Simulation summary

| Compound | Space group | Case | Functional | Remark | Result | measured |
|---|---|---|---|---|---|---|
| BiSbS3 | Cm, #8 | neutral antimony vacancy (5-fold site), 30-atom supercell | rev-vdW-DF2 | - | calculated max. energy gap near E_F 0.821 eV; calculated HOMO-LUMO energy gap ΔE_HL 0.000 eV | - |
| ordered SnSi1.5Ge1.5C | Cm, #8 | neutral germanium antisite on the tin site (4-fold site), 30-atom supercell | DFT-r2SCAN | - | electronic density of states near the Fermi level (within about 0.4 eV) 0.124 states/eV per atom | - |
| Hf4AuCu | C2/m | (100) surface, 17.2 Å film | PET-OMAD-S (machine-learned potential) | - | E_surf 2.4 J m⁻² | - |
| Ge5STe4 | Cm | - | DFT-PBEsol | without LO-TO splitting | highest optical phonon frequency at Γ 231 cm-1 | - |
| HgZnSSe | R3m | (11-20) surface, 8.1 Å film | DFT-PBEsol | - | ionization potential (IP) 5.7 eV | - |
| YLuS3 | R32 | - | DFT-r2SCAN | - | average electron effective mass 0.91 mₑ | - |
| niobium carbide | F-43m, #216 | neutral hydrogen in an interstitial position, 32-atom supercell | DFT-PBE | - | maximum atomic displacement in the host lattice 0.075 Å | - |
| orthorhombic chromium monoboride | - | (001) surface, film thickness 7.2 Å | PET-OMat-S (machine-learned potential) | - | E_surf 3.9 J m⁻² | - |
| C1b MnPtSn | - | substitutional zinc on the manganese site, site fraction 1/8 | DFT (LDA) | - | electronic density of states near the Fermi level (within about 0.4 eV) 0.561 states/eV per atom; near-E_F spin polarization -14.62 %; M_tot per cell 25.13 μ_B; maximum local spin moment 3.588 μ_B | - |
| NaLiAsPN4 | I-4 | (100) surface, 4.9 Å film | DFT-PBEsol | - | avg. NN distance r_NN 1.789 Å; film thickness measured between the outermost atomic centers 4.089 Å; min. internuclear distance 1.603 Å | - |
| fcc iridium | - | neutral iridium self-interstitial, 27-atom supercell | DFT-r2SCAN | - | maximum atomic displacement in the host lattice 0.373 Å | - |
| Fe2AlB2 MAB phase | - | (100) surface, film thickness 5.8 Å | DFT-PBEsol | - | WF 4.8 eV | - |
| Nb | Im-3m | (001) surface, 16.5 Å film | optB86b-vdW | - | WF 3.8 eV | work function = 4.02 eV (bcc, single crystal, (001) face) |
| InAlO3 | R3, #146 | - | SCAN | - | calculated energy gap 3.0 eV | - |
| alpha-titanium nitride iodide | - | neutral nitrogen vacancy, pure-element reservoirs, 24-atom supercell | MACE-MPA-0 (machine-learned potential) | doubtful: it includes the strain energy of another functional's geometry | energy of formation 1.9 eV | - |
| HfWN | P31m | O substituting for N (site 2 of 2), 1 in 9 | DFT (LDA) | - | electronic density of states near the Fermi level (within about 0.4 eV) 0.336 states/eV per atom | - |